Calculated properties

[LDA] Mg2SCl2 (space group R-3m): C33 = 55.34 GPa, C44 = 17.00 GPa, Poisson's ratio from the Hill-averaged bulk and shear moduli = 0.251